Compound & Symmetry & System & Method & Result \\
\hline
NbTa5N6 & Imm2, No. 44 & - & DFT (PBEsol) & electronic density of states near the Fermi level (within about 0.4 eV) 0.121 states/eV per atom \\
Mn2Rh2SbPb3 & Pm, No. 6 & - & r2SCAN meta-GGA & electronic density of states near the Fermi level (within about 0.4 eV) 0.504 states/eV per atom; highest spin moment of any atom 3.944 μB \\
CoFeO2 & P3m1, No. 156 & uniaxial strain ∥ [0001]: -0.75% & vdW-DF-C09 & electronic density of states near the Fermi level (within about 0.4 eV) 1.054 states/eV per atom; spin polarization near the Fermi level -65.29 %; highest spin moment of any atom 3.616 μB \\
TaNbW2Al12 & Pmmm & - & LAK & electronic density of states near the Fermi level (within about 0.4 eV) 0.357 states/eV per atom \\
NbTiO4 & P-421m, No. 113 & - & PW91 & electronic density of states near the Fermi level (within about 0.4 eV) 0.525 states/eV per atom \\
ordered Ta0.125Nb0.875N & Pmm2, No. 25 & +4.5% strain along [010], no Poisson relaxation & PW91 & electronic density of states near the Fermi level (within about 0.4 eV) 0.194 states/eV per atom \\
Fe3C & Pnma, No. 62 & (100) biaxial strain, ε_∥ = +1.5%, ε_⊥ = 0 & DFT-LDA & electronic density of states near the Fermi level (within about 0.4 eV) 0.812 states/eV per atom; spin polarization near the Fermi level -19.78 %; highest spin moment of any atom 1.995 μB \\
Al3Zr10Sb3 & P-62m, No. 189 & +2.4% (0001) biaxial strain & DFT (PBEsol) & electronic density of states near the Fermi level (within about 0.4 eV) 0.673 states/eV per atom \\